Within PBEsol + non-self-consistent spin-orbit coupling on rescaled r²SCAN geometries, an isolated 0.55 nm thick (001) slab of hafnium silicide HfSi₂ (Cmcm) (3 atomic layers, 300 K, current along [100]) (remark: not checked against measurements) is found to have a ballistic conductance per width (Fermi level shifted by -0.2 eV) of 4.70 G₀/nm, a ballistic conductance per width (Fermi level shifted by -0.1 eV) of 5.02 G₀/nm, a ballistic conductance per width (Fermi level shifted by +0.1 eV) of 4.97 G₀/nm and a ballistic conductance per width (Fermi level shifted by +0.2 eV) of 5.07 G₀/nm.
A C atom (bonded to H, O and 2 C; C-O 1.42 Å, C-C 1.52 Å) of intact adsorbed Hf(OiPr)4 on bare Ru(0001) surface (coverage 0.63 per nm²) was studied in PBEsol ΔSCF on r²SCAN+rVV10 geometries (remark: its lab check passed, but had no case like this; a charge-transfer final state, so the main line may lie higher), where its core-level C 1s binding energy (from the Fermi level, calibrated to one measured line) equals 286.33 eV.
The Ge_{Y}–V_{O} pair in cubic Y₂O₃ (charge 0, spin 1/2, on the Y site with 6 O at a mean 2.28 Å, about C1 symmetry, nucleus: Y with 5 O at 2.21 to 2.30 Å, 3.79 Å from the atom with the most spin) was studied in HSE (remark: this charge is never the stable one), where its net spin on the atom (in its Voronoi cell) equals 0.155 electrons, its net s spin on the atom (in its PAW sphere) equals 0.011 electrons, its net p spin on the atom (in its PAW sphere) equals 0.034 electrons, its net d spin on the atom (in its PAW sphere) equals 0.035 electrons and its net f spin on the atom (in its PAW sphere) equals 0.002 electrons.
Re_{Si} in Si₂CN₄ (Aea2) was studied in DD-RSH-CAM (remark: spin-orbit coupling matters here, and is left out; less sure for a partly filled d or f shell), where its transition level above valence band (+2/+1) equals 1.32 eV, its transition level below conduction band (+2/+1) equals 6.14 eV, its transition level above valence band (+1/0) equals 3.14 eV, its transition level below conduction band (+1/0) equals 4.32 eV, its transition level above valence band (0/-1) equals 4.74 eV and its transition level below conduction band (0/-1) equals 2.72 eV.
Within GGA-PBEsol, the band of the antisymmetric C-H stretch of CH3 bonded to N (one mode per cell) at the reacting site after the step Ge-H* + Hf(NEtMe)4 → Ge-NEtMe* + HfH(NEtMe)3 on hydrogen-terminated germanium (100)-(2×1) with one hydrogen atom at each end of every dimer (1.3 nm² cell) (remark: not checked against measurements; the product may have lower forms) is found to have an infrared intensity (per cell, field normal to the surface) of 3.1 km/mol.
interstitially incorporated La in amorphous MgSiO₃ (mean over cells' lowest sites) was studied in r²SCAN+rVV10 on r²SCAN geometries (remark: not checked against measurements; a learned potential made the glass; charge or spin leaves the guest in some cells), where its transition level above valence band (+1/0) equals 4.29 eV.
Within RPBE+D4, H diffusion along the coincidence interface of Rh(111) with two sheets of graphene (matched at 13:16 surface cells, rotated by 13.9°, graphene strained by -1.6% and -1.6%) (remark: the same calculation in r2SCAN missed its lab check; an idealized interface; its electronic state is unsure; its dispersion energy is unsure) is found to have a segregation energy from its most stable site in bulk Rh (negative if bound) of -0.52 eV.
The Mo_{In}–Si_{In} pair in bixbyite In₂O₃ (charge +2, spin 1, on the In site with 6 O at a mean 2.19 Å and the In site with 6 O at a mean 2.19 Å, about C1 symmetry, nucleus: Mo with 6 O at 1.92 to 2.27 Å, part of the defect and with the most spin) was studied in PBEsol on HSE06 geometries (remark: not checked against measurements), where its quadrupole coupling eQVzz/h of ⁹⁵Mo equals 4.39 MHz.
The C_{O}–Ti_{Hf} pair in monoclinic HfO₂ (P2₁/c) (charge +1, spin 1/2, on the O site with 3 Hf at a mean 2.08 Å, about C1 symmetry) was studied in DD-PBE0 on HSE06 geometries (remark: this charge is never the stable one), where its net spin on all the C atoms equals 0.61 electrons, its net spin on all the Hf atoms equals 0.06 electrons, its net spin on all the O atoms equals 0.25 electrons and its net spin on all the Ti atoms equals 0.09 electrons.
gaseous MoCl5(OSiMe3) (name: pentachloro(trimethylsiloxo)molybdenum) was studied in ωB97M-V//ωB97X-D3(BJ), where its Cl 3p share of the orbital emptied by vertical ionization equals 98 % and its root-mean-square radius of the orbital emptied by vertical ionization equals 2.1 Å.
An O atom (bonded to 3 Hf at 2.10 to 2.20 Å; 2.5 Å from the defect's centre; 2.4 Å into the amorphous HfO2 from the interface) at a Si dangling bond (backed by three Si) with added OH (charge 0; 0.5 Å into the amorphous HfO2 from the interface) in a stack of HfO₂/Si(001) interface was studied in r²SCAN ΔSCF on HSE06 geometries (remark: atoms' shifts narrowly missed their lab check; one small model of the interface), where its core-level O 1s binding-energy shift (relative to the same atom without the defect) equals 0.32 eV.
Within G0W0@ωB97X-D3(BJ)//ωB97X-D3(BJ), gaseous Cr(PF3)3 (name: tris(trifluorophosphine)chromium) (remark: not checked against measurements; a ground state's spin is unsure) is found to have a binding energy of occupied level 19 (counted from the highest, with levels of like energy grouped) of 19.6 eV, a binding energy of occupied level 20 (counted from the highest, with levels of like energy grouped) of 22.4 eV, a binding energy of occupied level 21 (counted from the highest, with levels of like energy grouped) of 22.7 eV, a binding energy of occupied level 22 (counted from the highest, with levels of like energy grouped) of 38.2 eV, a binding energy of occupied level 23 (counted from the highest, with levels of like energy grouped) of 38.5 eV and a binding energy of occupied level 24 (counted from the highest, with levels of like energy grouped) of 39.7 eV.
The band of the Al-O stretch of OH bonded to two Al and Ru (2 modes per cell) at the reacting site after the step Ru(dmbd)(CO)3 → Ru(dmbd)(CO)2* + CO (dmbd = 2,3-dimethylbutadiene) on hydroxylated alpha-Al₂O₃ (0001) carrying 15.3 × 10¹⁴ bridging OH/cm² (1.4 nm² cell) was studied in rev-vdW-DF2 (remark: such values missed their lab check in r2SCAN+rVV10; the product may have lower forms), where its harmonic wavenumber (intensity-weighted mean) equals 577 cm-1.
Within r²SCAN+rVV10, a short-circuited TiN(111)/Hf₀.₅Zr₀.₅O₂(001)/TiN(111) capacitor with a polar Pca2_1 film and Ti-terminated electrodes (8 cation planes thick, ordered alloy, rock-salt TiN strained to fit the film, abrupt single-domain model, polarization counted from cubic fluorite, with Zr in place of all the outermost cations at its top interface, polarized toward the top interface, planes counted from the interface that the polarization points away from) (remark: not checked against measurements) is found to have a density of states at the Fermi level in cation plane 7 of 0.074 per eV per cation and a density of states at the Fermi level in cation plane 8 of 0.40 per eV per cation.
a polar tetragonal (P4mm) PbZr₀.₅Ti₀.₅O₃(001) slab between the (001) faces of two short-circuited iridium electrodes (16 cation planes thick, ending in (Zr,Ti)O2 below and PbO above, ordered alloy, fcc Ir strained to fit the film, abrupt single-domain model, polarized away from the top interface, planes counted from the interface that the polarization points away from) was studied in r²SCAN+rVV10 (remark: not checked against measurements), where its density of states at the Fermi level in cation plane 13 equals 0.00070 per eV per cation, its density of states at the Fermi level in cation plane 14 equals 0.0069 per eV per cation, its density of states at the Fermi level in cation plane 15 equals 0.025 per eV per cation and its density of states at the Fermi level in cation plane 16 equals 0.12 per eV per cation.
Within RPBE, Cu substituting for Si at the coincidence interface of Si-terminated CoSi2(111) with N-terminated wurtzite AlN(000-1) (one solute atom per 1.10 nm², matched at 9:13 surface cells, rotated by 13.9°, AlN strained by 0.7% and 0.7%) (remark: not checked against measurements; an idealized interface, with no sites tried inside the AlN) is found to have a segregation energy from a substitutional site in bulk CoSi2 (negative if bound) (most stable site) of -1.16 eV.
a Si vacancy with added H near the interface of SiO2 on Si0.75Ge0.25(001) strained to Si (0.9 Å into the Si0.75Ge0.25 from interface 1) was studied in r²SCAN (remark: one site in one model; shallow levels aren't counted; the passivant doesn't stay bonded at the defect; the defect moves or rebonds away from this site; includes a wider rearrangement of the stack), where its stable charge with the Fermi level at the VBM of Si0.75Ge0.25 equals 0.00 e and its stable charge with the Fermi level at the CBM of Si0.75Ge0.25 equals -1 e.
Within r²SCAN, the zirconium nitride ZrN (Fm-3m) (in tension along [111], other stresses relaxed) (remark: past the first instability in r2SCAN) is found to have a transverse strain (along [1-10], at 50% tensile strain) of -5.1 %.
Within LAK on r²SCAN geometries, an In atom (bonded to 5 O; to 6 O without the defect; 2.97 Å from the defect) at an O vacancy holding one H (charge -1; as H on metal; the missing O was bonded to 1 In, 2 Ga and 1 Zn; nearest metals Ga at 1.6 Å, Ga at 1.8 Å, Zn at 2.5 Å, In at 2.8 Å and Ga at 3.3 Å) in amorphous 2:3:1 indium-gallium-zinc oxide (remark: such values missed their lab check, which had only other elements; a learned potential made the glass; metals trap two of the electrons, and in HSE06 such forms are almost never as stable as charge +1) is found to have a quadrupole coupling C_Q of ¹¹⁵In of 184 MHz.
Within HSE, Ga on As's site next to Si on As's site in zinc-blende GaAs (F-43m) (charge +1, spin 1, about Cs symmetry, nucleus: Ga with 3 As at 2.43 to 2.46 Å and 1 Ga at 2.58 Å, 2.58 Å from the atom with the most spin) (remark: the ground state is unsure) is found to have a net spin on the atom (in its Voronoi cell) of 0.151 electrons, a net s spin on the atom (in its PAW sphere) of 0.008 electrons, a net p spin on the atom (in its PAW sphere) of 0.109 electrons and a net d spin on the atom (in its PAW sphere) of 0.015 electrons.
Within r²SCAN, the recoil ejection of F from the surface of (101) surface of α-cristobalite SiO₂ bearing 4.9 single silanols per nm², with 0.6 HF per nm² added (kick along the outward normal to the F atom, which has 1 F-Si bond to the surface and lies 1.62 Å below the highest atom, 1.63 nm² cell at 0 K) is found to have a length of its F-Si bond to the surface (before the kick) of 1.60 Å, a Bader charge of the kicked F (before the kick) of -0.85 e and a mean Bader charge of the Si bonded to it (before the kick) of 3.25 e.
Within r²SCAN, an O atom (bonded to 2 In and 2 Ga; to 1 In and 2 Ga without the defect; 2.49 Å from the defect) at an O vacancy holding one H (charge -1; as H on metal; the missing O was bonded to 2 In and 1 Ga; nearest metals In at 1.9 Å, In at 1.9 Å, Ga at 1.9 Å, In at 3.3 Å and Ga at 3.5 Å) in amorphous In-Ga oxide (In:Ga = 1:2) (remark: not checked against measurements; a learned potential made the glass; metals trap two of the electrons, and in HSE06 such forms are almost never as stable as charge +1; without the cell's charged background, about 0.2 eV higher per unit of positive charge; with the core hole its sign may differ) is found to have an initial-state O 1s binding-energy shift (relative to its element's mean in the defect-free film) of -0.47 eV and an initial-state O 1s binding-energy shift (relative to the same atom without the defect) of 0.20 eV.
Within r²SCAN + T-matrix and Boltzmann transport, Re_{Si} in 4H-SiC (P6₃mc) (4H polytype, hexagonal (h) Si site, charge +1, 2 unpaired electrons, no free-carrier scattering, 1e20 defects/cm³) (remark: this method missed its lab check on dopants that give free carriers; the defect's scattering is probably a little low; leaves out scattering by the defect's spin or reorientation) is found to have a mean phonon-defect scattering rate (2 THz) of 4.4 ns⁻¹, a mean phonon-defect scattering rate (3 THz) of 87 ns⁻¹, a mean phonon-defect scattering rate (4 THz) of 840 ns⁻¹, a mean phonon-defect scattering rate (6 THz) of 93 ns⁻¹, a mean phonon-defect scattering rate (8 THz) of 68 ns⁻¹ and a mean phonon-defect scattering rate (12 THz) of 81 ns⁻¹.
Within GGA-PBEsol, Ni_{Ga} in α-Ga₂O₃ (charge -1, 2 unpaired electrons) is found to have a distance from Ni to O (the 3 nearest O) of 2.01 Å, a stretching force constant between Ni and O (the 3 nearest O) of 4.4 eV/Å², a distance from Ni to O (the 4th to 6th nearest O) of 2.09 Å and a stretching force constant between Ni and O (the 4th to 6th nearest O) of 2.3 eV/Å².